Calculated properties

Crystal; Symmetry; Case; Functional; Result
MnPd5; Amm2; -; PBEsol; "DOS near EF (about ±0.4 eV) 1.296 states/eV per atom; largest local spin magnetic moment μ_spin 3.912 Bohr magnetons"
monoclinic zirconium palladium silicide Zr₃PdSi₃; C2/m, monoclinic; +3% equibiaxial strain in (001); r2SCAN; "DOS near EF (about ±0.4 eV) 0.435 states/eV per atom; E_strained − E_unstrained 26.76 meV/atom; average of the two in-plane principal stresses (tension taken as positive) 7.891 GPa"
monoclinic scandium zirconium niobium carbide ScZr₂NbC₄; P2/m, monoclinic; -; PBEsol; DOS near EF (about ±0.4 eV) 0.177 states/eV per atom
triclinic Zr₂CrWTa₄C₈; P1̄, triclinic; +3% equibiaxial strain in (001); vdW-DF-cx; "DOS near EF (about ±0.4 eV) 0.374 states/eV per atom; spin polarisation in the vicinity of the Fermi level 4.31 %; largest local spin magnetic moment μ_spin 2.219 Bohr magnetons"
tetragonal FePt₂ intermetallic; I4₁/amd, tetragonal; AFM, alternating (110) planes; PBEsol; "DOS near EF (about ±0.4 eV) 1.210 states/eV per atom; largest local spin magnetic moment μ_spin 3.080 Bohr magnetons; ΔE relative to the FM-initialized calculation 159.4 meV per Fe atom"
triclinic Sr₃Au₂Sn₃Pb intermetallic; P1, triclinic; Cm atomic arrangement with 67% mixed pairs; optB88-vdW; DOS near EF (about ±0.4 eV) 0.384 states/eV per atom
Sc3TiP2; P63/mmc; at 6 GPa; HSE06; DOS near EF (about ±0.4 eV) 0.400 states/eV per atom
hexagonal YZnPb intermetallic; P6₃/mmc, hexagonal; -2.25% equibiaxial strain in (112̄0); HSE06; DOS near EF (about ±0.4 eV) 0.139 states/eV per atom
tetragonal ordered MnAu₅Al₀.₅In₀.₅; I4/mmm, tetragonal; AFM, alternating (101) planes; AM05; "DOS near EF (about ±0.4 eV) 0.472 states/eV per atom; largest local spin magnetic moment μ_spin 4.135 Bohr magnetons"
hexagonal SbB₂N₃; P6₃/m, hexagonal; -; rVV10; DOS near EF (about ±0.4 eV) 0.466 states/eV per atom
monoclinic hafnium vanadium nitride Hf₃V₄N₇; C2/m, monoclinic; same cell size and shape as Hf₃Nb₄N₇; HISS; DOS near EF (about ±0.4 eV) 0.096 states/eV per atom
La2SbTe; Cmme; -; r2SCAN; "DOS near EF (about ±0.4 eV) 0.494 states/eV per atom; VRH shear modulus G 30.32 GPa; VRH Young's modulus 77.13 GPa; Voigt-Reuss-Hill Poisson ratio ν_VRH 0.272; longitudinal sound speed in the polycrystalline material 3.923 km/s; transverse acoustic velocity vT in polycrystalline form 2.195 km/s"